Computed values

a 4-layer stack of BN in Ab Ca Bc Cb stacking (sites lettered from the bottom, anions in capitals) was studied in rev-vdW-DF2 (remark: not checked against measurements), where its valence band edge referenced to the upper vacuum level equals -6.040 eV and its conduction-band minimum (CBM) measured from the upper-surface vacuum level equals -1.863 eV.
a 5-layer stack of WS2 in AbA BaB AbA BaB AbA stacking (sites lettered from the bottom, anions in capitals) was studied in HSE06 on r2SCAN+rVV10 geometries (remark: not checked against measurements), where its Γ-point valence band edge referenced to the upper vacuum level equals -5.537 eV, its layer 1 contribution to the VBM (layers counted from the bottom) equals 6 %, its layer 2 contribution to the VBM (layers counted from the bottom) equals 26 %, its layer 3 contribution to the VBM (layers counted from the bottom) equals 37 %, its layer 4 contribution to the VBM (layers counted from the bottom) equals 26 % and its layer 5 contribution to the VBM (layers counted from the bottom) equals 6 %.
5L-MoS$_{2}$ in the AbA/BcB/AbA/BaB/AbA stacking configuration (sites labeled bottom to top, uppercase for anions and lowercase for cations) was studied in DFT (LDA) (remark: not checked against measurements), where its valence band edge referenced to the upper vacuum level equals -5.396 eV and its conduction-band minimum (CBM) measured from the upper-surface vacuum level equals -4.610 eV.